First-principles data

Compound & Case & Theory & Remark & Result \\
\hline
an O vacancy with added N near the interface of amorphous Al2O3 on amorphous InGaZnO4 & 2.5 Å into the amorphous InGaZnO4 from interface 2 & HISS & one site in one model; shallow levels aren't counted; the defect moves or rebonds away from this site; includes a wider rearrangement of the stack; a more oxidized form may be more stable & thermodynamically stable charge state with E$_F$ at the valence band maximum of amorphous InGaZnO$_4$ 5 e \\
oxygen-vacancy–nitrogen complex near the interface of an amorphous SiO$_2$ film on amorphous InGaZnO$_4$ & at a depth of 6.3 Å in amorphous InGaZnO$_4$ from interface 2 & TASK & one site in one model; shallow levels aren't counted; includes a wider rearrangement of the stack; a more oxidized form may be more stable; its depth differs with its charge & thermodynamically stable charge state with E$_F$ at the valence band maximum of amorphous InGaZnO$_4$ 5 e; equilibrium defect charge in the n-type limit, E$_F$ = E$_C$ of amorphous InGaZnO$_4$ -1 e \\
In_Hf point defect close to the interface of amorphous HfO$_2$ on amorphous InGaZnO$_4$ & 0.4 Å from interface 1 in a-HfO$_2$, coordinated by 6 O & hybrid DFT (HSE06) & one site in one model; shallow levels aren't counted; includes a wider rearrangement of the stack & thermodynamically stable charge state with E$_F$ at the valence band maximum of amorphous InGaZnO$_4$ 1 e; equilibrium defect charge in the n-type limit, E$_F$ = E$_C$ of amorphous InGaZnO$_4$ -1 e \\